First-principles data

Compound	System	Method	Remark	Specific resistance added to the clean boundary's [fΩ m²]	Specific resistance [fΩ m²]	Mean electron reflection probability [%]	Landauer conductance per area [×10¹⁵ S/m²]
Ti substituting for Si at the Σ9 (221)[1-10] symmetric tilt grain boundary in fluorite CoSi2	2.36 solute atoms per nm²	r2SCAN + Landauer transport	this method missed its lab check on pure metals' clean boundaries; the solute changed the boundary's structure; may not be converged	0.62	2.60	67.8	0.2612
Zn-doped Σ13 (510)[001] symmetric tilt GB in fcc Cu	substitutional at Cu site, 3.07 solute atoms/nm²	r2SCAN + Landauer transport	this method missed its lab check on pure metals' clean boundaries; may not be converged	-0.003	0.110	11.0	1.005
Mg at the (221)[11̄0] Σ9 STGB of fcc Rh	substitutional at Rh site, 2.31 solute atoms/nm²	LAK + Landauer transport	the same calculation in r2SCAN missed its lab check on pure metals' clean boundaries; may not be converged	0.11	0.507	53.5	1.057
Cu substituting for Ni at the (101) twin boundary in MnP-type NiSi	1.98 solute atoms per nm²	PBEsol + Landauer transport	the same calculation in r2SCAN missed its lab check on pure metals' clean boundaries; a lower structure may exist; may not be converged	-0.51	1.10	40.9	0.3735
C at the Σ3 (112)[1-10] symmetric tilt grain boundary in fcc Ir	interstitial, 5.52 solute atoms per nm²	PBEsol + spin-orbit coupling + Landauer transport	the same calculation in r2SCAN missed its lab check on pure metals' clean boundaries; the solute changed the boundary's structure; may not be converged	0.053	0.655	55.5	0.8471
B solute at the Σ5 (310)[001] STGB in bcc W	interstitial, 6.3 solute atoms/nm²	PBEsol + spin-orbit coupling + Landauer transport	the same calculation in r2SCAN missed its lab check on pure metals' clean boundaries; the solute changed the boundary's structure; may not be converged	1	2.24	64.4	0.2870
Mg at a (112̄3)[11̄00] STGB in hcp Ru	substitutional at Ru site, 1.21 solute atoms/nm²	LAK + Landauer transport	the same calculation in r2SCAN missed its lab check on pure metals' clean boundaries; may not be converged	0.013	0.670	54.0	0.8052
P substituting for Cu at the Σ5 (310)[001] symmetric tilt grain boundary in θ-CuAl2	solute coverage 2.2 atoms/nm²	PBEsol + Landauer transport	the same calculation in r2SCAN missed its lab check on pure metals' clean boundaries; may include another fault beside the boundary; may not be converged	0.233	0.680	39.4	0.5793